Within r²SCAN+rVV10, Cs2NaPuAt6 in No. 225 is found to have a net magnetic moment μ of 0.50 μ_B/atom.
Within r²SCAN+U+rVV10, Mn2AuI8 in C2/m is found to have a product of resistivity and electron mean free path along the least favourable axis of 750 ×10⁻¹⁶ Ω m² and a transport spin polarization P_t of 100 %.
Within r2SCAN, Na2GaF5 in No. 63 is found to have a m_e*[100] of 0.58 m0, a m_e*[001] of 0.60 m0 and an effective electron mass in the b direction of 0.63 m0.
LaY2N3 in No. 12 was studied in HSE06, where its calculated lowest direct bandgap equals 1.19 eV and its bandgap calculated with spin–orbit coupling (SOC) equals 1.05 eV.